First-principles data

crystal	system	theory	remark	result
HfO₂ in the tetragonal P42/nmc phase with 12.5% tin substitution on the cation sublattice	stress-free, one quasi-random Hf28Sn4O64 cell	DFT-LDA	not checked against measurements; the tetragonal cell is distorted, and is tetragonal only on average	short lattice constant of the pseudocubic cell 5.017 Å; length of the middle pseudocubic axis 5.025 Å; longest edge of the pseudocubic cell 5.155 Å
amorphous multicomponent oxide with In, Ga and Zn cations in a mole ratio of 1:3:2	O atom (bonded to 1 In and 3 Zn at 1.99 to 2.11 Å), defect-free, quenched sample 5	HSE06 on r²SCAN geometries	such values missed their lab check; a learned potential made the glass	¹⁷O NMR quadrupolar coupling parameter C_Q -2.80 MHz